Crystal  System  Method  Remark  Piezoelectric stress coefficient e31 [C/m²]  Piezoelectric stress coefficient e15 [C/m²]  Thin-film piezoelectric stress constant e31,f (clamped) [C/m²]
wurtzite ZnO with Na on 25% of the cation sites and In on 25% of the cation sites  stress-free, one quasi-random Zn24Na12In12O48 cell, single domain  r2SCAN+rVV10  not checked against measurements  -0.56  -0.54  -3.02